Computed values

| compound | symmetry | case | theory | remark | result |
|---|---|---|---|---|---|
| Hf3W3Zr2C4 | P3m1 | +2.4% biaxial strain in the (0001) plane | DFT-PBEsol | - | DOS within ~0.4 eV of E_F 0.686 states/eV per atom; E(ε) − E(0) 17.66 meV per atom; mean in-plane stress σ_∥ (positive = tensile) 8.060 GPa |
| Ti2Ni2Cu2Al9 | P3m1 | +1.12% shear strain between [0001] and [11-20] | DFT (r2SCAN) | - | DOS within ~0.4 eV of E_F 0.446 states/eV per atom; E(ε) − E(0) 0.412 meV per atom; shear stress τ 0.762 GPa |
| Hf3Nb3Al2C4 | P-3m1 | - | revPBE | - | DOS within ~0.4 eV of E_F 0.315 states/eV per atom |
| PtPd | Fd-3m | - | WC | doubtful | DOS within ~0.4 eV of E_F 1.595 states/eV per atom |
| TaSi2CGe2 | P3m1 | - | TPSS | - | DOS within ~0.4 eV of E_F 0.379 states/eV per atom |
| WMoTe4 | P2_1/m | +1.2% biaxial strain in the (001) plane | rVV10 | - | DOS within ~0.4 eV of E_F 0.351 states/eV per atom; mean in-plane stress σ_∥ (positive = tensile) 1.431 GPa |
| W2GeSi3 | Imma | at 3 GPa | DFT-PBEsol | - | DOS within ~0.4 eV of E_F 0.167 states/eV per atom |
| ZrTi7N4 | Amm2 | -2% uniaxial strain along [001] | DFT (r2SCAN) | - | DOS within ~0.4 eV of E_F 0.470 states/eV per atom; E(ε) − E(0) 6.089 meV per atom; uniaxial tensile stress (negative in compression) -7.835 GPa |
| SiC | Pmm2 | - | DFT (r2SCAN) | - | DOS within ~0.4 eV of E_F 0.118 states/eV per atom |
| Ba2Fe4P3Br3 | Amm2 | +1.5% uniaxial strain along [100] | DFT-PBEsol | - | DOS within ~0.4 eV of E_F 0.659 states/eV per atom; spin polarization near the Fermi level -30.35 %; largest atomic spin magnetic moment 2.447 μ_B; E(ε) − E(0) 0.828 meV per atom; uniaxial tensile stress (negative in compression) 0.907 GPa |
| ZrWMo2S8 | Pmm2 | +2% uniaxial strain along [100] | GFN1-xTB (tight binding) | doubtful: it relaxed to a cell whose proportions differ from the given one's by over 8% | DOS within ~0.4 eV of E_F 0.337 states/eV per atom; E(ε) − E(0) 2.811 meV per atom; uniaxial tensile stress (negative in compression) 2.311 GPa |
| Ni7AuIn4 | P2/m | - | r2SCAN+rVV10 | - | DOS within ~0.4 eV of E_F 0.669 states/eV per atom |
| Ta2MoCo9 | R3m | +1.6% biaxial strain in the (0001) plane | revPBE | - | DOS within ~0.4 eV of E_F 0.980 states/eV per atom |
| Nb5C6 | P6_3/mcm | on the lattice of Nb5N6 | DFT (LDA) | - | DOS within ~0.4 eV of E_F 0.390 states/eV per atom |
| MoW2Se9 | Cmmm | - | AM05 | - | DOS within ~0.4 eV of E_F 0.806 states/eV per atom |
| MnNi2Si | Pm-3m | - | DFT (LDA) | not the ground state; doubtful: the average over energy may be far from the value at the Fermi level itself, and can even change the other way | DOS within ~0.4 eV of E_F 0.769 states/eV per atom |
| TiNb2TaO8 | Pm | -1.6% biaxial strain in the (010) plane | DFT-PBEsol | - | DOS within ~0.4 eV of E_F 0.538 states/eV per atom; E(ε) − E(0) 6.733 meV per atom; mean in-plane stress σ_∥ (positive = tensile) -5.684 GPa |
| Ti3Pt2CuAl6 | Imm2 | +3% biaxial strain in the (010) plane | DFT-PBE | - | DOS within ~0.4 eV of E_F 0.537 states/eV per atom |
| PbSi5Ge4C2 | Cm | +0.5% biaxial strain in the (001) plane | DFT-PBEsol | - | DOS within ~0.4 eV of E_F 0.131 states/eV per atom; E(ε) − E(0) 0.526 meV per atom; mean in-plane stress σ_∥ (positive = tensile) 0.954 GPa |
| VWTi2O8 | Pmmm | on the lattice of HfWTi2O8 | DFT-PBEsol | doubtful: the average over energy may be far from the value at the Fermi level itself, and can even change the other way | DOS within ~0.4 eV of E_F 0.526 states/eV per atom; spin polarization near the Fermi level 49.76 % |
| Pt8GeSi7 | Pm | on the lattice of Ni8GeSi7 | SCAN | - | DOS within ~0.4 eV of E_F 0.193 states/eV per atom |
| Ni3CdGe4O8 | Pm | - | PW91 | not the ground state | DOS within ~0.4 eV of E_F 0.313 states/eV per atom; spin polarization near the Fermi level -72.19 %; largest atomic spin magnetic moment 1.593 μ_B |
| NbTi2W3N6 | P3m1 | at 7.5 GPa | DFT-PBE | - | DOS within ~0.4 eV of E_F 0.398 states/eV per atom |
| WS3 | P-421m | - | DFT-PBEsol | doubtful | DOS within ~0.4 eV of E_F 0.524 states/eV per atom |
| V6CN5 | P2/m | +2% biaxial strain in the (001) plane, other dimensions held | DFT (r2SCAN) | - | DOS within ~0.4 eV of E_F 0.826 states/eV per atom; E(ε) − E(0) 15.89 meV per atom; mean in-plane stress σ_∥ (positive = tensile) 14.11 GPa |
| AuF2 | Pbca | - | DFT (LDA) | doubtful | DOS within ~0.4 eV of E_F 0.469 states/eV per atom; highest phonon frequency at q = 0 for the cell used in the calculation 492.2 cm⁻¹ |
| GeCo | Pm-3m | no spin | DFT-PBE | doubtful | DOS within ~0.4 eV of E_F 1.044 states/eV per atom |
| MgMn6Ga6 | P6/mmm | - | DFT-PBEsol | - | DOS within ~0.4 eV of E_F 1.044 states/eV per atom |
| PbVGe2 | P3m1 | on the lattice of PbSiGe2 | DFT-PBEsol | - | DOS within ~0.4 eV of E_F 0.735 states/eV per atom; spin polarization near the Fermi level 6.14 %; largest atomic spin magnetic moment 0.603 μ_B |
| Sn3C2Ge | P6_3mc | -2.25% biaxial strain in the (0001) plane, other dimensions held | DFT-PBEsol | - | DOS within ~0.4 eV of E_F 0.253 states/eV per atom; E(ε) − E(0) 14.22 meV per atom; mean in-plane stress σ_∥ (positive = tensile) -4.843 GPa |
| HfW3S4O4 | Cmmm | on the lattice of HfTi3S4O4 | DFT (LDA) | - | DOS within ~0.4 eV of E_F 0.462 states/eV per atom |
| Ti2GeSi3 | P2/c | - | PW91 | - | DOS within ~0.4 eV of E_F 0.371 states/eV per atom |